[r2SCAN] monoclinic Sn3Zn3Hg4Tl2O16 (space group P2), (110) face (remark: may be polar): surface energy = 0.77 J/m^2
[PBEsol] tetragonal Ir2ErLa (space group P4/mmm), (211) face: surface energy = 1.35 J/m^2
[r2SCAN] tetragonal PtRhCoFe6Mn (space group P4mm), (001) face: surface energy = 1.96 J/m^2
[r2SCAN] tetragonal SnNiHf10Sb4 (space group I422), (411) face, ISPIN = 1: surface energy = 1.60 J/m^2
[r2SCAN] tetragonal Be3Ru4Si (space group P4/mmm), (210) face: surface energy = 2.57 J/m^2
[r2SCAN] cubic PtCoFeMn (space group F-43m), (110) face: surface energy = 1.99 J/m^2
[r2SCAN] cubic Zr3MgO (space group Pm-3m), (211) face: surface energy = 1.62 J/m^2
[r2SCAN] monoclinic TiInCuTe3 (space group P2_1/m), (100) face: surface energy = 0.18 J/m^2
[r2SCAN] tetragonal W2Ta3SiB2 (space group I4cm), (211) face: surface energy = 3.17 J/m^2
[PBEsol] tetragonal Ni2HfSi2 (space group I4/mmm), (116) face, ISPIN = 1: surface energy = 2.15 J/m^2
[r2SCAN] hexagonal Ni3Ta4B2 (space group P-62m), (0001) face: surface energy = 2.30 J/m^2
[r2SCAN] orthorhombic V5B6 (space group Pmma), (001) face: surface energy = 3.90 J/m^2
[r2SCAN] orthorhombic Be2RuNi2Zr (space group Cmmm), (010) face, ISPIN = 1: surface energy = 2.46 J/m^2
[r2SCAN] cubic RuY4As3 (space group Pm-3m), (211) face (remark: perhaps lowered by a distortion): surface energy = 0.97 J/m^2
[r2SCAN] ScRh4Si2 (space group Pnma), (110) surface: surface energy = 2.09 J/m^2
[r2SCAN] hexagonal InSc3B4 (space group P-6m2), (0001) face: surface energy = 1.30 J/m^2